Computed values

crystal, space group, theory, result
Pd2Y2Ge3, Cmcm, r²SCAN, unscreened plasma energy of free electrons 2.66 eV; least unscreened plasma energy over polarisations 2.14 eV; lowest plasmon 15.22 eV; sunlight absorbed by an opaque piece 49 %; daylight through a 10 nm film 23 %; width of hyperbolic range 0.00 eV
Ca3Ga2Sn4, C2/m, r²SCAN, interband ε2 (0.5 eV) 35; interband ε2 (0.75 eV) 18; interband ε2 (1 eV) 17; interband ε2 (1.25 eV) 13; interband ε2 (1.5 eV) 15; interband ε2 (2 eV) 20